Relaxed structures from a DFT study of interstitial O near the interface of Hf0.5Zr0.5O2/SiO2 on Si(001)

They can include metastable forms and reference structures, such as a clean host or a free molecule. Learned potentials proposed many of the starting structures, and made any amorphous part.

A periodic cell (H4Hf17O131Si122Zr16), relaxed in r2SCAN:
290
Lattice="10.8885 0 0 0 10.8885 0 1.0861 -0.355 38.0228" pbc="T T T"
O 2.864 2.731 0.144
O 8.328 8.111 0.2
Si 4.04 3.86 0.293
Si 9.468 9.271 0.269
Si 1.601 1.735 0.423
Si 2.011 7.048 0.387
Si 4.113 9.384 0.416
Si 7.209 6.972 0.505
Si 7.518 1.801 0.575
Si 9.192 3.579 0.607
Si 0.251 8.151 1.546
Si 2.837 0.051 1.611
Si 8.493 0.022 1.718
Si 5.683 2.785 1.657
Si 3.038 5.464 1.729
Si 5.642 8.197 1.746
Si 8.32 5.384 1.8
Si 0.111 2.767 1.858
Si 4.282 1.377 2.975
Si 9.796 6.794 2.998
Si 1.542 9.532 3
Si 7.045 9.573 3.048
Si 1.571 4.157 3.075
Si 4.355 6.805 3.133
Si 9.795 1.294 3.197
Si 6.939 4.104 3.163
Si 5.64 0.027 4.383
Si 2.941 2.736 4.377
Si 8.36 2.704 4.443
Si 0.225 5.49 4.442
Si 2.924 8.189 4.388
Si 8.415 8.165 4.368
Si 5.658 5.467 4.537
Si 0.269 10.836 4.495
Si 1.62 1.37 5.789
Si 6.993 1.36 5.783
Si 4.263 4.078 5.802
Si 9.746 4.09 5.776
Si 1.58 6.844 5.784
Si 7.072 6.836 5.806
Si 4.298 9.542 5.764
Si 9.747 9.494 5.795
Si 8.374 -0.009 7.113
Si 0.228 2.726 7.132
Si 5.649 2.727 7.139
Si 2.921 5.467 7.135
Si 5.676 8.19 7.137
Si 2.965 0.016 7.16
Si 8.406 5.448 7.163
Si 0.217 8.156 7.164
Si 4.327 1.378 8.527
Si 9.731 1.354 8.472
Si 1.574 4.111 8.496
Si 7.014 4.078 8.497
Si 4.308 6.804 8.488
Si 9.759 6.802 8.539
Si 1.584 9.525 8.497
Si 7.04 9.543 8.507
Si 11.073 -0.024 9.827
Si 8.364 2.699 9.847
Si 2.967 2.781 9.843
Si 5.707 0.024 9.871
Si 5.66 5.44 9.857
Si 11.109 5.435 9.89
Si 2.965 8.174 9.851
Si 8.382 8.171 9.879
Si 1.574 1.375 11.08
Si 9.698 4.066 11.2
Si 1.604 6.814 11.215
Si 7.002 6.805 11.219
Si 4.363 9.531 11.194
Si 7.043 1.36 11.288
Si 4.333 4.102 11.276
Si 9.725 9.533 11.263
Si 2.978 0.077 12.407
Si 11.08 2.647 12.45
Si 8.34 5.434 12.57
Si 2.981 5.511 12.61
Si 5.693 8.176 12.619
Si 11.13 8.167 12.572
Si 8.352 -0.038 12.689
Si 5.694 2.729 12.665
Si 1.556 4.033 13.726
Si 1.681 9.599 13.758
Si 4.298 1.305 13.928
Si 9.797 1.315 13.945
Si 9.748 6.787 13.894
Si 4.271 6.921 14.045
Si 7.017 4.116 14.059
Si 7.021 9.478 14.129
Si 2.653 2.506 15.082
Si 10.951 5.175 15.069
Si 0.576 0.176 15.18
Si 8.739 2.957 15.21
Si 3.315 8.782 15.219
Si 5.129 10.4 15.231
Si 5.853 5.782 15.335
Si 8.264 7.834 15.396
O 1.584 1.388 15.61
O 9.863 4.075 15.681
O 7.08 6.773 15.769
H 0.857 5.824 16.136
O 3.099 3.279 16.441
H 5.407 -0.06 16.633
O 8.198 2.189 16.551
O 11.245 10.257 16.594
O 5.082 5.489 16.748
O 2.561 8.685 16.702
O 9.008 8.113 16.835
Si 1.339 9.367 17.551
O 6.529 3.679 17.824
O 10.059 5.907 17.931
Si 7.863 2.782 18.022
Si 2.609 3.363 17.983
O 1.091 3.981 18.066
Si 5.316 4.702 18.136
Si 9.841 7.506 18.094
O 11.294 8.209 18.182
O 9.249 3.49 18.519
O 2.643 1.9 18.647
O 3.851 4.194 18.65
Si 10.529 4.512 18.632
O 1.994 10.248 18.74
O 7.353 1.643 19.023
O 5.911 5.607 19.34
O 9.003 7.79 19.467
Si 2.048 0.742 19.592
O 11.422 1.199 19.967
O 6.486 10.223 19.959
O 10.761 4.79 20.2
Si 7.433 0.637 20.271
O 9.028 0.305 20.406
O 2.908 0.583 20.949
Si 6.375 5.234 20.853
Si 10.294 1.027 21.087
O 7.825 4.575 21.085
Si 9.205 8.055 21.05
Hf 5.903 8.896 21.273
O 10.43 8.964 21.411
O 5.299 4.182 21.502
O 6.325 6.711 21.553
O 7.035 1.262 21.698
O 3.256 5.776 21.73
Zr 9.742 4.531 21.822
O 7.821 8.665 21.758
O 10.011 2.45 21.891
O 9.295 6.651 21.914
O 4.075 8.278 21.927
O 2.882 3.16 22.26
Si 3.914 4.394 22.267
O 1.484 7.646 22.267
O 10.81 0.249 22.423
Si 2.978 7.197 22.438
O 5.352 10.327 22.612
Hf 3.122 1.02 22.864
O 11.346 4.812 23.182
Zr 11.405 9.174 23.164
Zr 7.645 6.845 23.263
O 2.45 9.967 23.353
Hf 6.569 0.9 23.592
O 1.534 1.824 23.738
O 4.89 1.978 23.659
O 3.878 4.638 23.921
O 8.908 4.972 23.939
O 6.536 5.146 23.878
Hf 10.394 1.578 23.992
O 8.388 2.056 24.023
O 8.869 8.455 23.962
O 3.357 7.225 24.104
O 5.908 7.714 24.079
Hf 1.882 3.821 24.201
Zr 4.389 9.233 24.158
O 11.476 7.761 24.779
O 10.624 -0.196 24.852
Zr 10.505 5.923 24.901
O 6.213 10.204 24.943
Zr 7.542 3.709 25.048
Hf 5.095 6.003 25.021
O 8.85 7.459 25.023
O 3.685 0.348 25.093
O 10.977 3.148 25.309
O 6.608 1.715 25.61
O 1.471 5.435 25.572
Zr 4.574 2.257 25.807
O 2.706 2.987 25.943
O 5.618 4.08 25.954
Hf 2.18 7.334 26.076
O 3.718 8.786 26.097
O 6.734 6.33 26.418
O 3.822 6.075 26.58
O 9.756 5.979 26.743
O 8.616 9.753 26.657
Zr 6.804 -0.215 26.814
O 1.26 9.134 26.946
Hf 10.529 10.467 26.865
O 1.454 0.809 26.961
O 8.003 3.776 26.98
Zr 3.02 10.495 26.964
O 9.931 1.499 27.125
Hf 8.258 7.647 27.061
Hf 0.918 2.748 27.203
O 4.734 0.859 27.399
O 6.499 8.822 27.681
Zr 6.495 4.932 27.951
O 1.902 6.882 28.112
O 9.948 7.92 28.2
O 7.285 1.143 28.268
O 10.398 3.928 28.306
O 4.908 3.623 28.44
O 2.244 3.76 28.391
Hf 8.868 2.526 28.47
Zr 3.353 5.473 28.548
O 8.01 6.195 28.688
Hf 9.955 5.851 28.894
O 5.203 6.399 28.956
O 2.789 9.703 28.954
O 10.611 10.338 28.964
Zr 0.847 8.521 29.08
Zr 5.605 1.872 29.29
O 0.893 1.88 29.458
O 7.283 3.484 29.489
Hf 5.724 8.338 29.504
O 5.391 10.487 29.769
O 3.709 1.508 29.957
O 11.114 6.923 30.232
Hf 2.339 2.967 30.292
O 9.239 1.894 30.368
O 2.91 5.09 30.453
O 7.348 8.215 30.469
Hf 3.576 10.375 30.617
Zr 10.875 0.503 30.684
O 9.538 4.696 30.835
O 4.379 8.482 31.006
O 0.938 9.372 30.995
O 5.825 2.524 31.338
Zr 7.906 3.259 31.505
O 1.97 0.874 31.704
O 1.035 3.702 31.741
Si 7.703 8.426 32.031
Si 10.566 4.522 32.062
O 3.481 3.366 32.171
O 7.068 4.972 32.167
Hf 11.167 7.875 32.243
O 9.172 7.875 32.272
O 9.873 0.126 32.406
O 2.389 7.225 32.368
O 7.458 9.976 32.396
Si 4.821 2.608 32.621
Zr 2.51 5.188 32.566
O 7.78 1.721 32.743
O 11.21 5.829 32.743
O 3.205 9.851 32.811
O 6.505 7.622 32.873
Si 8.392 0.262 33.033
O 4.271 1.123 33.01
Si 2.753 0.491 33.1
O 4.728 5.97 33.06
Hf 4.049 7.971 33.071
O 9.75 3.605 33.163
Si 6.375 5.969 33.2
O 5.433 3.339 33.945
O 11.192 8.731 34.03
O 1.92 0.796 34.413
O 2.43 5.218 34.528
O 7.184 5.848 34.61
O 8.232 0.072 34.652
Si 9.975 3.45 34.824
O 3.401 7.638 34.927
O 11.502 2.899 35.162
O 9.251 7.479 35.335
O 8.783 2.517 35.35
O 3.478 2.566 35.424
O 9.633 4.923 35.38
Si 1.95 1.974 35.538
Si 5.105 2.822 35.474
Si 10.747 8.153 35.46
O 6.188 1.593 35.626
Si 8.483 6.072 35.572
Si 2.432 6.473 35.551
Si 7.798 1.256 35.661
O 11.811 6.992 35.837
O 5.437 3.833 36.711
O 10.804 9.242 36.694
O 1.864 1.283 37.002
O 2.864 5.897 37.008
O 7.865 6.005 37.072
O 8.152 0.794 37.158
H 5.847 9.597 37.225
H 10.764 3.648 37.301
O 4.118 7.891 37.966

A periodic cell (H4Hf17O131Si122Zr16), relaxed in r2SCAN:
290
Lattice="10.8885 0 0 0 10.8885 0 1.0861 -0.355 38.0228" pbc="T T T"
O 2.863 2.754 0.233
Si 4.048 3.872 0.246
Si 9.483 9.276 0.226
Si 2.032 7.054 0.322
O 8.331 8.135 0.279
Si 1.601 1.742 0.399
Si 4.134 9.417 0.401
Si 7.53 1.806 0.523
Si 7.217 6.971 0.459
Si 9.209 3.593 0.574
Si 0.266 8.148 1.542
Si 2.85 0.069 1.623
Si 8.501 0.035 1.713
Si 5.696 2.792 1.652
Si 3.042 5.476 1.722
Si 5.652 8.204 1.738
Si 8.328 5.385 1.793
Si 0.106 2.772 1.86
Si 4.29 1.395 2.97
Si 9.8 6.801 2.982
Si 1.545 9.539 2.988
Si 7.053 9.581 3.032
Si 1.575 4.166 3.056
Si 4.352 6.819 3.117
Si 9.789 1.306 3.195
Si 6.942 4.113 3.153
Si 5.645 0.036 4.39
Si 2.94 2.747 4.389
Si 0.222 5.492 4.447
Si 2.922 8.2 4.399
Si 8.417 8.171 4.376
Si 8.356 2.716 4.458
Si 5.651 5.474 4.537
Si 0.265 10.84 4.498
Si 1.611 1.377 5.79
Si 6.989 1.368 5.791
Si 4.26 4.091 5.808
Si 9.742 4.099 5.783
Si 1.576 6.849 5.784
Si 7.063 6.841 5.804
Si 9.745 9.502 5.799
Si 4.296 9.553 5.765
Si 8.367 -0.002 7.135
Si 2.955 0.022 7.176
Si 0.217 2.729 7.152
Si 5.639 2.734 7.16
Si 2.914 5.475 7.157
Si 8.393 5.453 7.181
Si 0.21 8.161 7.182
Si 5.666 8.194 7.154
Si 4.312 1.383 8.539
Si 9.718 1.362 8.495
Si 1.562 4.116 8.508
Si 7.001 4.085 8.515
Si 4.297 6.815 8.509
Si 9.744 6.81 8.549
Si 1.573 9.533 8.514
Si 7.027 9.549 8.519
Si 5.689 0.026 9.899
Si 11.056 -0.021 9.864
Si 8.343 2.703 9.888
Si 2.948 2.781 9.868
Si 5.646 5.445 9.894
Si 11.093 5.44 9.912
Si 2.949 8.185 9.888
Si 8.366 8.176 9.903
Si 1.559 1.379 11.109
Si 9.68 4.08 11.224
Si 1.579 6.82 11.236
Si 6.988 6.818 11.245
Si 4.35 9.539 11.229
Si 7.017 1.355 11.32
Si 4.31 4.099 11.298
Si 9.699 9.534 11.292
Si 2.961 0.091 12.465
Si 11.051 2.649 12.492
Si 2.952 5.51 12.637
Si 8.33 5.455 12.62
Si 11.097 8.161 12.615
Si 8.317 -0.05 12.738
Si 5.662 2.724 12.706
Si 5.68 8.18 12.671
Si 1.513 4.053 13.749
Si 1.659 9.588 13.771
Si 4.267 1.319 14.002
Si 9.771 1.304 13.969
Si 9.727 6.8 13.968
Si 6.99 4.126 14.06
Si 4.244 6.915 14.061
Si 6.991 9.471 14.199
Si 2.59 2.539 15.148
Si 0.544 0.146 15.236
Si 8.696 2.955 15.243
Si 10.933 5.181 15.158
Si 3.266 8.753 15.267
Si 5.09 10.399 15.306
Si 5.807 5.756 15.394
Si 8.238 7.822 15.521
O 1.539 1.377 15.589
O 9.829 4.064 15.662
O 7.036 6.753 15.773
H 0.836 5.795 16.239
O 8.089 2.192 16.519
O 2.924 3.368 16.475
O 11.231 10.203 16.61
H 5.385 -0.071 16.702
O 2.467 8.568 16.687
O 5.011 5.435 16.755
O 8.945 8.071 16.951
Si 1.307 9.303 17.613
O 6.427 3.63 17.84
Si 7.769 2.737 18.046
O 10.002 5.875 18.012
Si 2.49 3.368 18.066
O 0.985 3.979 18.199
Si 5.237 4.674 18.192
O 11.23 8.188 18.241
Si 9.776 7.462 18.255
O 9.158 3.45 18.476
O 2.57 1.852 18.565
O 3.765 4.179 18.675
O 2.082 10.194 18.689
Si 10.403 4.482 18.808
O 7.277 1.499 18.903
O 5.835 5.629 19.325
Si 2.08 0.687 19.587
O 8.944 7.741 19.604
O 11.431 1.011 19.933
O 6.537 10.077 19.916
O 9.037 0.203 20.229
Si 7.439 0.521 20.19
O 10.531 4.722 20.355
O 2.988 0.61 20.89
Si 6.306 5.263 20.862
Si 10.251 0.919 21.02
O 7.726 4.546 20.994
Si 9.207 7.991 21.216
Hf 5.972 8.845 21.351
O 10.466 8.883 21.436
O 5.231 4.191 21.467
O 6.334 6.737 21.528
O 7.091 1.248 21.565
O 9.969 2.357 21.712
O 3.273 5.811 21.721
O 4.105 8.302 21.875
Zr 9.462 4.322 22.026
O 7.889 8.654 22.003
O 9.251 6.597 22.067
O 2.797 3.215 22.203
Si 3.866 4.411 22.279
O 1.521 7.661 22.257
O 10.642 0.18 22.409
Si 3.015 7.235 22.428
O 5.554 10.274 22.659
Hf 3.043 1.111 22.844
Zr 11.546 9.269 23.149
O 11.152 4.801 23.177
O 2.544 10.011 23.206
Zr 7.589 6.837 23.422
Hf 6.725 0.953 23.504
O 1.363 1.833 23.566
O 4.826 1.932 23.562
O 8.37 2.7 23.628
O 6.392 5.174 23.79
O 3.805 4.616 23.925
Hf 10.143 1.467 23.992
O 8.785 5.156 24.024
Hf 1.715 3.812 24.132
O 3.364 7.257 24.09
O 5.865 7.765 24.122
Zr 4.399 9.315 24.181
O 8.401 0.324 24.503
O 10.98 -0.218 24.834
Zr 10.458 6.137 24.759
O 8.78 7.622 24.849
O 11.507 7.922 24.753
Hf 5.005 6.031 25.013
O 3.511 0.408 25.07
Zr 7.462 3.868 25.05
O 5.955 10.353 25.092
O 10.918 3.037 25.265
O 6.624 1.931 25.427
O 1.396 5.514 25.445
Zr 4.526 2.33 25.624
O 2.625 3.037 25.843
O 5.512 4.152 26.003
Hf 2.162 7.363 26.083
O 3.718 8.821 26.092
O 6.778 6.298 26.312
Zr 7.335 -0.054 26.383
O 3.764 6.114 26.575
O 8.935 9.628 26.604
O 9.832 6.031 26.654
Hf 10.722 10.479 26.797
Hf 8.382 7.635 26.869
O 9.896 1.451 27.049
O 7.972 3.803 27
O 1.353 9.131 26.996
Zr 3.141 10.588 26.966
O 1.538 0.864 27.097
Hf 0.923 2.777 27.123
O 4.582 1.194 27.356
O 6.737 8.944 27.536
Zr 6.519 5.005 27.956
O 7.258 1.162 28.074
O 1.858 6.843 28.107
O 10.393 3.91 28.241
O 10.014 7.868 28.211
Hf 8.856 2.513 28.389
O 2.249 3.792 28.354
Zr 3.407 5.51 28.547
O 4.902 3.819 28.598
O 8.067 6.17 28.649
Hf 10.006 5.858 28.823
O 5.227 6.567 28.857
O 10.672 10.335 28.948
O 2.831 9.695 28.971
Zr 5.597 1.895 29.134
Zr 0.868 8.511 29.067
Hf 5.872 8.501 29.287
O 0.879 1.92 29.516
O 7.281 3.436 29.457
O 5.412 10.559 29.627
O 3.737 1.53 29.965
Hf 2.371 2.988 30.23
O 9.196 1.836 30.319
O 11.125 6.897 30.265
O 2.896 5.141 30.449
O 7.42 8.303 30.392
Zr 10.889 0.491 30.643
Hf 3.639 10.391 30.577
O 9.572 4.635 30.837
O 4.541 8.559 30.977
O 0.938 9.359 31.002
O 5.872 2.461 31.316
Zr 7.924 3.199 31.425
O 2.003 0.841 31.704
O 1.094 3.7 31.75
Si 7.728 8.451 31.958
O 3.537 3.386 32.13
Si 10.609 4.5 32.05
O 7.123 4.929 32.156
Hf 11.175 7.845 32.173
O 2.435 7.228 32.323
O 9.184 7.896 32.279
O 9.902 0.128 32.411
O 7.463 9.985 32.399
Zr 2.543 5.19 32.507
Si 4.857 2.596 32.564
O 7.82 1.738 32.805
O 11.232 5.81 32.76
O 6.549 7.605 32.798
O 3.267 9.839 32.824
Hf 4.128 7.974 32.932
Si 8.422 0.261 33.01
O 4.778 5.956 33.028
Si 2.787 0.468 33.079
O 4.285 1.15 33.06
Si 6.422 5.962 33.131
O 9.827 3.575 33.186
O 5.452 3.335 33.921
O 11.25 8.712 34.012
O 1.959 0.779 34.417
O 2.469 5.212 34.517
O 7.232 5.868 34.575
O 8.273 0.049 34.654
Si 10.021 3.438 34.809
O 3.499 7.648 34.89
O 11.54 2.894 35.223
O 8.851 2.505 35.414
Si 5.134 2.811 35.418
O 9.665 4.9 35.416
O 9.325 7.462 35.385
Si 10.825 8.135 35.419
Si 1.984 1.961 35.51
O 3.514 2.549 35.491
Si 8.526 6.063 35.52
Si 2.522 6.498 35.471
Si 7.835 1.253 35.615
O 6.228 1.606 35.645
O 1.027 7.033 35.89
O 5.453 3.821 36.699
O 10.827 9.241 36.687
O 1.884 1.271 37.007
O 2.952 5.902 36.968
O 7.888 6.012 37.048
O 8.148 0.775 37.15
H 5.867 9.634 37.219
H 10.833 3.701 37.307
O 4.123 7.932 38.009

A periodic cell (H4Hf17O131Si122Zr16), relaxed in HSE06:
290
Lattice="10.8885 0 0 0 10.8885 0 1.0861 -0.355 38.0228" pbc="T T T"
O 2.865 2.721 0.158
O 8.328 8.109 0.233
Si 4.039 3.847 0.296
Si 9.473 9.259 0.293
Si 1.612 1.714 0.42
Si 2.021 7.047 0.394
Si 4.117 9.386 0.433
Si 7.218 6.961 0.515
Si 7.518 1.793 0.603
Si 9.187 3.567 0.628
Si 2.844 0.05 1.627
Si 0.256 8.141 1.558
Si 8.495 0.013 1.734
Si 5.68 2.783 1.669
Si 3.041 5.457 1.731
Si 5.645 8.188 1.75
Si 0.117 2.753 1.85
Si 8.324 5.38 1.816
Si 4.28 1.38 2.986
Si 9.798 6.793 3.008
Si 1.542 9.531 3.004
Si 1.568 4.153 3.069
Si 4.355 6.8 3.134
Si 7.041 9.568 3.054
Si 9.798 1.294 3.198
Si 6.934 4.105 3.167
Si 5.639 0.028 4.384
Si 2.935 2.742 4.377
Si 8.361 2.708 4.436
Si 0.226 5.487 4.441
Si 2.924 8.191 4.383
Si 8.414 8.167 4.372
Si 5.656 5.469 4.54
Si 0.27 10.838 4.495
Si 1.614 1.377 5.786
Si 6.99 1.368 5.775
Si 4.257 4.086 5.799
Si 9.74 4.095 5.77
Si 7.067 6.841 5.805
Si 1.578 6.85 5.775
Si 4.292 9.546 5.759
Si 9.744 9.503 5.791
Si 8.372 0.007 7.103
Si 0.22 2.734 7.123
Si 5.643 2.734 7.127
Si 2.92 5.483 7.126
Si 5.669 8.198 7.13
Si 2.959 0.023 7.151
Si 8.402 5.454 7.156
Si 0.215 8.165 7.153
Si 4.321 1.384 8.512
Si 9.72 1.374 8.467
Si 1.568 4.127 8.472
Si 7 4.091 8.483
Si 4.3 6.821 8.485
Si 9.753 6.817 8.523
Si 1.576 9.538 8.488
Si 7.036 9.558 8.486
Si 11.061 -0.01 9.812
Si 8.346 2.721 9.837
Si 2.961 2.799 9.81
Si 5.655 5.457 9.846
Si 2.957 8.196 9.848
Si 5.704 0.03 9.851
Si 11.109 5.455 9.865
Si 8.374 8.191 9.855
Si 1.565 1.401 11.043
Si 4.319 4.115 11.249
Si 9.681 4.11 11.167
Si 1.589 6.834 11.201
Si 6.996 6.835 11.198
Si 4.369 9.546 11.187
Si 9.704 9.552 11.245
Si 7.025 1.37 11.27
Si 2.99 0.124 12.362
Si 11.049 2.674 12.389
Si 5.675 2.744 12.636
Si 2.971 5.526 12.579
Si 8.353 5.498 12.551
Si 5.691 8.181 12.624
Si 11.107 8.19 12.551
Si 8.325 -0.029 12.675
Si 1.508 4.065 13.659
Si 1.687 9.632 13.67
Si 4.272 1.344 13.924
Si 9.777 1.349 13.887
Si 9.729 6.855 13.931
Si 7.023 4.147 13.978
Si 4.272 6.9 14.038
Si 7.001 9.495 14.143
Si 2.591 2.558 15.03
Si 10.932 5.205 15.042
Si 0.564 0.203 15.076
Si 8.72 3 15.147
Si 3.282 8.769 15.138
Si 5.081 10.41 15.204
Si 5.876 5.749 15.32
Si 8.233 7.876 15.479
O 1.557 1.406 15.563
O 9.836 4.107 15.63
O 7.056 6.786 15.748
H 0.819 5.81 16.145
O 2.957 3.46 16.334
O 11.164 10.206 16.428
O 8.128 2.262 16.472
H 5.345 -0.074 16.614
O 2.46 8.603 16.575
O 5.229 5.311 16.745
O 8.862 8.127 16.987
Si 1.261 9.337 17.397
Si 2.535 3.471 17.895
Si 7.892 2.695 18.01
O 9.974 5.966 18.047
O 6.449 3.428 18.072
O 1.048 4.112 18.112
O 11.229 8.252 18.147
Si 5.335 4.593 18.18
Si 9.774 7.559 18.218
O 2.529 1.946 18.377
O 9.224 3.511 18.465
O 1.946 10.283 18.499
O 3.812 4.195 18.609
Si 10.464 4.553 18.686
O 7.697 1.379 18.896
Si 1.984 0.777 19.315
O 5.932 5.541 19.353
O 9.115 7.873 19.69
O 11.364 1.205 19.78
O 6.713 10.071 19.977
Si 7.562 0.541 20.255
O 10.638 4.741 20.271
O 2.925 0.624 20.601
O 9.11 0.26 20.719
Si 6.353 5.187 20.886
Si 10.466 1.03 21.095
O 7.791 4.517 21.149
Hf 5.974 8.746 21.235
Si 9.231 8.043 21.306
O 6.886 1.325 21.495
O 5.234 4.165 21.496
O 4.089 8.232 21.488
O 6.352 6.668 21.569
O 3.218 5.81 21.744
O 10.317 9.048 21.837
O 10.156 2.407 21.936
Zr 9.663 4.473 21.908
O 2.755 3.228 22.106
O 9.351 6.616 22.104
O 7.842 8.552 22.055
Si 3.828 4.406 22.218
O 1.575 7.774 22.213
O 11.411 0.375 22.284
Si 3.076 7.306 22.325
Hf 2.827 1.099 22.495
O 5.613 10.01 22.725
Zr 0.785 9.283 23.229
O 11.225 4.808 23.256
O 2.739 10.046 23.29
Hf 6.463 0.857 23.354
O 4.54 1.554 23.446
Zr 7.567 6.813 23.432
O 6.364 5.186 23.803
O 8.501 1.141 23.913
O 1.647 1.938 23.861
O 3.84 4.575 23.893
Hf 10.568 1.609 24.031
O 8.688 2.575 24.037
O 8.787 5.087 24.003
O 3.468 7.364 23.991
Hf 1.848 3.933 24.288
O 5.93 7.751 24.321
Zr 4.434 9.408 24.393
O 10.823 -0.214 24.834
Zr 10.447 6.127 24.773
O 8.83 7.593 24.844
O 11.544 7.921 24.788
O 6.409 2.216 24.892
Hf 4.991 6.016 25.039
Zr 7.393 3.952 25.12
O 6.111 10.477 25.2
O 3.585 0.257 25.418
O 11.056 3.12 25.387
O 1.416 5.574 25.506
Zr 4.474 2.174 25.595
O 2.73 3.08 25.985
O 5.469 4.151 26.102
Hf 2.141 7.391 26.193
O 6.884 6.118 26.259
O 3.724 8.787 26.268
O 9.811 5.98 26.647
O 3.748 6.146 26.611
O 8.596 9.797 26.694
Hf 8.367 7.584 26.829
Hf 10.527 10.464 26.868
O 7.903 3.662 27.041
O 1.502 0.799 27.109
O 9.969 1.487 27.12
O 1.292 9.168 27.062
Zr 6.702 10.475 27.109
Hf 0.951 2.724 27.244
Zr 3.059 10.505 27.213
O 4.858 1.145 27.35
O 6.623 8.529 27.606
Zr 6.509 4.929 27.959
O 9.967 7.897 28.114
O 1.835 6.852 28.177
O 7.304 1.107 28.297
O 10.394 3.915 28.292
O 2.264 3.719 28.45
Hf 8.889 2.497 28.465
O 4.884 3.764 28.621
Zr 3.326 5.442 28.579
O 8.026 6.168 28.622
Hf 9.96 5.848 28.838
O 5.184 6.354 28.938
O 10.553 10.343 28.97
Zr 11.629 8.524 29.143
Zr 5.627 2.04 29.183
O 2.595 9.689 29.197
O 5.271 10.177 29.154
O 0.897 1.869 29.532
O 7.297 3.475 29.493
Hf 5.848 8.176 29.465
O 3.837 1.431 29.944
O 11.015 6.909 30.249
Hf 2.386 2.895 30.329
O 9.217 1.859 30.374
O 2.905 5.07 30.474
O 7.45 8.225 30.497
Hf 3.722 10.326 30.596
Zr 10.855 0.473 30.707
O 9.568 4.623 30.849
O 4.595 8.523 31.037
O 11.584 9.343 31.062
O 5.863 2.495 31.323
Zr 7.927 3.227 31.507
O 2.032 0.817 31.656
O 1.089 3.648 31.763
Si 10.606 4.455 32.062
Si 7.726 8.418 32.07
O 3.527 3.337 32.169
O 7.102 4.945 32.181
O 2.438 7.198 32.332
Hf 11.133 7.817 32.29
O 9.158 7.83 32.397
O 7.483 9.975 32.411
O 9.884 0.188 32.454
Si 4.868 2.572 32.609
Zr 2.538 5.161 32.565
O 11.261 5.765 32.729
O 7.771 1.722 32.774
O 3.247 9.812 32.751
O 6.52 7.602 32.887
O 4.317 1.077 32.967
Si 8.4 0.272 33.062
Si 2.797 0.449 33.059
O 4.769 5.942 33.066
Hf 4.089 7.93 33.069
O 9.798 3.556 33.18
Si 6.417 5.945 33.21
O 5.453 3.294 33.947
O 11.221 8.698 34.062
O 1.972 0.767 34.375
O 2.465 5.229 34.523
O 7.226 5.834 34.619
O 8.232 0.054 34.675
Si 10.011 3.409 34.836
O 3.443 7.634 34.924
O 11.535 2.851 35.176
O 3.503 2.525 35.421
O 8.821 2.481 35.37
O 9.66 4.883 35.387
O 9.3 7.439 35.376
Si 1.984 1.922 35.526
Si 5.124 2.793 35.478
Si 10.784 8.13 35.495
O 6.211 1.578 35.645
Si 8.521 6.039 35.588
Si 2.478 6.471 35.555
Si 7.818 1.24 35.685
O 11.864 6.989 35.869
O 5.44 3.808 36.715
O 10.823 9.222 36.723
O 1.905 1.227 36.987
O 2.915 5.897 37.01
O 7.896 5.978 37.084
O 8.16 0.788 37.185
H 5.845 9.6 37.241
H 10.741 3.627 37.314
O 4.111 7.905 37.992
